an As dangling bond (backed by one As, one Ga and one In) near the interface of Al2O3 on As-terminated In0.5Ga0.5As(001), 1.3 Å into the In0.5Ga0.5As from interface 2, the lower As-terminated (001) face of In0.5Ga0.5As against Al2O3 by TASK (remark: one site in one model; shallow levels aren't counted) -> lowest-energy charge state over the entire In0.5Ga0.5As bandgap -1 e